Simulation summary

formula, symmetry, case, method, remark, result
intermetallic Ag4In5, C2/m, "Ga substitutional on In (Ga_In) (10-fold site), 1 out of 15", HSE, -, density of states within about 0.4 eV of the Fermi energy 0.260 states/eV per atom
Ag2Au2AsP3O8, Pm, -, r2SCAN+D3(BJ), -, volume 15 Å3/atom
HgSe4SiTl2, I-42m, "neutral Tl monovacancy (V_Tl), 32-atom simulation cell", r2SCAN+SOC, -, calculated widest band gap in the vicinity of the Fermi level 1.448 eV; calculated energy gap between occupied and unoccupied states 0.000 eV
CaCu3S3 (calcium copper sulfide), R-3, -, GGA-PBEsol, -, density of states within about 0.4 eV of the Fermi energy 0.622 states/eV per atom
L12 TaCo3, Pm-3m, "Sn substituting for Ta, 1 in 8", GGA-PBEsol, -, substitutional energy 1.5 eV
S3SeTaW, Cm, "atomically thin sheet, 1L", HSE06+D3(BJ), -, calculated band gap 0.0 eV
intermetallic Fe3PtPd2, Cmmm, "neutral Pd monovacancy (V_Pd), 36-atom supercell, referenced to the pure elements", SevenNet-l3i5 (machine-learned potential), -, energy of formation 2.1 eV
B20 NiSi, P213, "Fe substituting for Ni, 1 in 16", GGA-PBEsol, "doubtful: the average over energy may be far from the value at the Fermi level itself, and can even change the other way", density of states within about 0.4 eV of the Fermi energy 0.345 states/eV per atom
intermetallic Ba4PdZn3, Pmm2, "neutral Zn monovacancy (V_Zn) (site 2 of 3), 32-atom simulation cell", r²SCAN, -, largest displacement of a host atom 0.381 angstrom
Ca5Ga, P4/mmm, "(110) surface, 10.6 Å film", r2SCAN+D4, doubtful: it includes the strain energy of another functional's geometry, E_surf 0.6 J m-2
Nb5C2 (niobium carbide), C2/c, -, HSE, doubtful: it includes the strain energy of another functional's geometry, heat of formation -0.5 eV atom⁻¹
Hf2Zr5TaN8 (hafnium zirconium tantalum nitride), P1, "O substitutional on N (O_N) (site 8 of 8), 1 out of 16", r2SCAN+D3(BJ)-ATM, -, substitutional energy -1.7 eV